Computed values

Crystal & Space group & Case & Method & Result \\
\hline
Nb$_2$WMo$_2$ & I4/mmm, No. 139 & under uniaxial strain of -1.5% in the [100] direction & GGA-PBE & average volume per atom 17 Å^3/atom \\
Ag$_3$Cu$_3$Sn$_2$ & Pmm2, No. 25 & -1.5% biaxial strain parallel to (100) & DFT-LDA & lattice parameter a 4.548 angstrom; unit cell dimension b 5.629 angstrom; length of lattice vector c 4.816 angstrom; ρ 10.12 g/cm3; mean distance to the closest neighbouring atom 2.684 angstrom; min. Cu–1NN distance 2.661 angstrom \\